- BaZnS2 in Pnma, (001) surface plane: DFT (r2SCAN) surface energy 0.59 J/m²
- Cs2Zr(BO3)2 in R-3m, (0001) surface plane: band alignment in G0W0 (on r2SCAN's bands) ionisation energy by G0W0 4.71 eV, electron affinity by G0W0 at the most stable face -1.52 eV
- Fe8Co2Si in R-3m: DFT (r2SCAN) density 7.90 g/cm³, energy above competing phases 16 meV/atom, cohesive energy 4.84 eV/atom, states at Fermi level 0.51 per eV per atom
- BaBi2O4 in C2/m, (100) surface plane: DFT (r2SCAN) ionization potential 4.99 eV
- In4BiTe2 in I4_1/amd: r2SCAN+rVV10 net magnetic moment 0.00 μB per atom
- Ta2Mo3 in I4/mmm: RPBE adsorption energy of H by RPBE -0.72 eV
- Ge4Se9 in Pca21: r2SCAN+rVV10 electrons' least distance to the next band, among the states near their edge 0.03 eV, electron mass in the lightest direction 0.46 mₑ, electron mass in the heaviest direction 1.78 mₑ, distance from the electrons' edge to the other spin's 0.00 eV, electrons' distance to the next band at their edge 0.07 eV, holes' least distance to the next band, among the states near their edge 0.00 eV
- CdAlSbTe in R3m: rev-vdW-DF2 formation energy -0.27 eV per atom
- LiPd2Be in Fm-3m: DFT (r2SCAN) shear modulus 65 GPa, Young's modulus 169 GPa
- In2TeSe2 in I41md: DD-r2SCANH with spin-orbit coupling excess of the least direct gap over the band gap by DD-r2SCANH 0.00 eV
- ordered AgGaTe1.5S0.5 in C2, Pd_Ga: r2SCAN+rVV10, against HSE06's band edges defect's donor level, below the conduction-band bottom 1.09 eV, defect's acceptor level, above the valence-band top 0.71 eV, defect's deepest level, from the nearer band edge 0.71 eV
- Mg2PN3 in Cmc2_1: DFT (r2SCAN) calculated least direct gap 5.02 eV
- Sr5Sn2N6 in C2/c, (112) surface plane: DFT (r2SCAN) surface energy 0.86 J/m²
- Na2CdTe2 in Ibam: r2SCAN+rVV10, harmonic lowest optical phonon at Γ (negative if imaginary) by r2SCAN 50 cm⁻¹, highest phonon at Γ without the LO shift by r2SCAN 167 cm⁻¹, lowest phonon among the waves that double the cell (negative if imaginary) by r2SCAN 21 cm⁻¹, most imaginary phonon (negative, or 0 if there is none) by r2SCAN 0 cm⁻¹, top of the phonon spectrum by r2SCAN 190 cm⁻¹, mean phonon frequency by r2SCAN 102 cm⁻¹
- Cs3Hg2MnCl9 in P-3m1: HSE06+D3 formation energy -1.62 eV per atom
- Cu2MoO4 in P-1: hybrid DFT (HSE06) calculated least direct gap 1.58 eV, calculated band gap with spin-orbit coupling 1.39 eV
- Sc6TcBi2 in P-62m: DFT (r2SCAN) shear modulus 45 GPa, Young's modulus 111 GPa
- Mg2Al2S5 in P-3m1: r2SCAN+rVV10 density 2.44 g/cm³, energy above competing phases 29 meV/atom, cohesive energy 4.39 eV/atom
- SrMg8Al4 in I4/mmm, (100) surface: DFT (r2SCAN) adsorption energy of whole H2 in r2SCAN -0.10 eV
- ordered Mg0.25Hg0.5Cd0.25S in I-42m: r2SCAN+rVV10 density 5.62 g/cm³, energy above competing phases 42 meV/atom, cohesive energy 2.82 eV/atom
- TiTaN3 in Pnma, (100) surface plane: DFT (r2SCAN) surface energy 1.00 J/m²
- Ta4CN3 in Pm-3m: DFT (r2SCAN) net magnetic moment 0.00 μB per atom
- Sr7Al12WO24Se2 in Cm: HSEsol density 3.53 g/cm³, energy above competing phases 134 meV/atom
- ScGa7Al8As8P8 in P1: r2SCANh formation energy -0.62 eV per atom